ScNbMoGa (P4mm)
functional: optB88-vdW
ΔEf: -0.28 eV/atom

ScSeF (P63/mmc, #194)
functional: AM05
ΔEf: -2.58 eV/atom

Pb3TeSe8 (R-3m)
functional: r2SCAN-L
remark: doubtful: it includes the strain energy of another functional's geometry
ΔEf: -0.09 eV/atom

CoPt3 (I4/mmm, #139)
functional: DFT (r2SCAN)
ΔEf: -0.10 eV/atom

TcNiPdSe6 (P312)
functional: hybrid DFT (HSE06)
remark: doubtful: it includes the strain energy of another functional's geometry
ΔEf: -0.30 eV/atom

AuCuIn2S4 (I-4, #82)
functional: DFT (PBEsol)
ΔEf: -0.41 eV/atom

Cr4Se5S3 (Cm, #8)
functional: DFT (LDA)
remark: doubtful: it includes the strain energy of another functional's geometry
ΔEf: -0.61 eV/atom

Au2InPd2Sb (P-4m2)
functional: SOGGA
ΔEf: -0.13 eV/atom

AgCu2Sn (Amm2, #38)
functional: DFT (LDA)
remark: doubtful: it includes the strain energy of another functional's geometry
ΔEf: 0.09 eV/atom

BeZnTeSe (Cc)
functional: DFT (LDA)
ΔEf: -0.53 eV/atom

SrMg2Au (Cmcm, #63)
functional: hybrid DFT (HSE06)
ΔEf: -0.47 eV/atom

Sc2HfZn (P4/mmm, #123)
functional: rev-vdW-DF2
ΔEf: -0.19 eV/atom

NbIr (P4/mmm)
functional: DFT (LDA)
ΔEf: -0.55 eV/atom

ZrGe (zirconium monogermanide) (Fm-3m, #225)
functional: DFT (LDA)
ΔEf: -0.84 eV/atom

Ti2S (P63/mmc, #194)
functional: SCAN
ΔEf: -1.11 eV/atom

Na2ThSnS4 (P2/m, #10)
functional: r2SCAN+SOC
ΔEf: -1.53 eV/atom

Ba3As5PN8O6 (P1, #1)
functional: SevenNet-0 (machine-learned potential)
ΔEf: -0.96 eV/atom

KYIn2Cl6 (R3, #146)
functional: DFT (PBEsol)
ΔEf: -1.67 eV/atom

BaCaIr2N2 (P-4m2, #115)
functional: DFT (PBEsol)
ΔEf: -0.63 eV/atom

CaAl2O4 (Cmcm)
functional: DFT (PBEsol)
ΔEf: -3.05 eV/atom
experiment: CaAl2O4 (P21/c): formation enthalpy = -2327 kJ/mol (298 K)

NbPd (P4/mmm)
functional: DFT (PBEsol)
ΔEf: -0.34 eV/atom

Hg2Zn4S5Se (R3m)
functional: PET-OMat-S (machine-learned potential)
ΔEf: -0.55 eV/atom

Sc2InGa2N5 (C2/m, #12)
functional: r2SCAN+D3(BJ)-ATM
remark: doubtful: it includes the strain energy of another functional's geometry
ΔEf: -0.93 eV/atom

ZrRu3B (Pm-3m, #221)
functional: SevenNet-0 (machine-learned potential)
ΔEf: -0.49 eV/atom

RhNiIn2 (Fm-3m)
functional: DFT (PBEsol)
ΔEf: -0.25 eV/atom

Ca2CuO2Cl (R-3m, #166)
functional: TPSS
remark: doubtful: it includes the strain energy of another functional's geometry
ΔEf: -2.23 eV/atom

K2HgTe2 (I4/mmm, #139)
functional: hybrid DFT (HSE06)
ΔEf: -0.85 eV/atom

Ba2TaS2Se2 (I4/mmm, #139)
functional: PET-OMat-S (machine-learned potential)
ΔEf: -1.60 eV/atom

Hf2TaAlC4 (Pmmm, #47)
functional: hybrid DFT (HSE06)
remark: doubtful: it includes the strain energy of another functional's geometry
ΔEf: -0.60 eV/atom

LaTiC (Pmmn)
functional: rev-vdW-DF2
remark: doubtful: it includes the strain energy of another functional's geometry
ΔEf: -0.44 eV/atom

LiMgGaO3 (Imm2)
functional: RPA@r2SCAN
ΔEf: -2.49 eV/atom

Zn4SSeTe2 (R3m)
functional: DFT (PBEsol)
ΔEf: -0.51 eV/atom